DFT results

MACE-MPA-0 (machine-learned potential) predicts that HgS<sub>2</sub>TeZn<sub>2</sub> [Imm2] has a bulk modulus B<sub>0</sub> of 49 GPa.
PET-MAD-S 1.6 (machine-learned potential) predicts that BaS<sub>3</sub>Sn [Cmcm] (remark: doubtful: the cell is unstable against strain in DFT) has a bulk modulus B<sub>0</sub> of 59 GPa.
DFT-LDA gives AgAuK<sub>2</sub>S<sub>2</sub> [C2/m] a bulk modulus B<sub>0</sub> of 27 GPa.
PET-OMat-S (machine-learned potential) predicts that CuPd6Sb2 [P-62m] has a bulk modulus B<sub>0</sub> of 130 GPa.
HSE06 hybrid DFT gives FeSi<sub>2</sub>Zr<sub>2</sub> [C2/m] a bulk modulus B<sub>0</sub> of 171 GPa.
DFT (PBEsol) predicts that Cr3Ni [Cmmm] has a bulk modulus B<sub>0</sub> of 271 GPa.
DFT (PBEsol) gives Ag<sub>2</sub>Ca<sub>3</sub>Ir<sub>2</sub>N<sub>2</sub>Sr [Pmna] a bulk modulus B<sub>0</sub> of 85 GPa.
r2SCAN meta-GGA gives GeSi [I-4] (at the lattice parameters of SiSn) a bulk modulus B<sub>0</sub> of 22 GPa.
MACE-MPA-0 (machine-learned potential) predicts that La2Ag2AlInGa4 [Pmm2] has a bulk modulus B<sub>0</sub> of 67 GPa.
SevenNet-0 (machine-learned potential) gives CuNi<sub>4</sub>Sn [C2/m] a bulk modulus B<sub>0</sub> of 173 GPa.
DFT (PBEsol) gives CrMnV<sub>8</sub> [C2/m] a bulk modulus B<sub>0</sub> of 215 GPa.
PET-MAD-S 1.6 (machine-learned potential) gives As<sub>6</sub>LaY<sub>5</sub> [C2/m] a bulk modulus B<sub>0</sub> of 71 GPa.
DFT (PBEsol) gives Pd4Ag5 [Immm] (on the lattice of Pd4Cu5) a bulk modulus B<sub>0</sub> of 400 GPa.
MACE-MPA-0 (machine-learned potential) gives Al<sub>2</sub>Cd<sub>3</sub>O<sub>6</sub> [R3m] a bulk modulus B<sub>0</sub> of 126 GPa.
optB88-vdW gives Br<sub>2</sub>GeLa<sub>2</sub> [R-3m] a bulk modulus B<sub>0</sub> of 26 GPa.
PET-OMat-S (machine-learned potential) predicts that C<sub>8</sub>Si<sub>7</sub>Ta [P3m1] has a bulk modulus B<sub>0</sub> of 204 GPa.
r2SCAN meta-GGA gives BiCsNa<sub>2</sub> [Fm-3m] (at the lattice parameters of CsNa<sub>2</sub>Sb) a bulk modulus B<sub>0</sub> of 21 GPa.
r2SCAN meta-GGA gives AgIn<sub>2</sub>NiPd<sub>2</sub> [P3m1] (at the lattice parameters of NiAgCu<sub>2</sub>In<sub>2</sub>) a bulk modulus B<sub>0</sub> of 182 GPa.
MACE-MPA-0+D3(BJ) (machine-learned potential) gives CdHgTe<sub>4</sub>Zn<sub>2</sub> [Aem2] (Cm ordered phase, 62% dissimilar pairs) a bulk modulus B<sub>0</sub> of 47 GPa.
r2SCAN meta-GGA predicts that ZrAgAl [P-62m] (on the lattice of ZrPtAl) (remark: doubtful: it relaxed to a cell whose proportions differ from the given one's by over 8%) has a bulk modulus B<sub>0</sub> of 153 GPa.
DFT (PBEsol) predicts that Ir<sub>7</sub>Pb<sub>6</sub>Y<sub>4</sub> [Im-3m] has a bulk modulus B<sub>0</sub> of 143 GPa.
PET-OMAD-S (machine-learned potential) gives STe<sub>2</sub>Zn<sub>3</sub> [P3m1] a bulk modulus B<sub>0</sub> of 54 GPa.
EAM (force field) gives Co5Au [Cmmm] a bulk modulus B<sub>0</sub> of 173 GPa.
SevenNet-l3i5 (machine-learned potential) predicts that Hg<sub>6</sub>S<sub>2</sub>SeTe<sub>3</sub> [P3m1] has a bulk modulus B<sub>0</sub> of 36 GPa.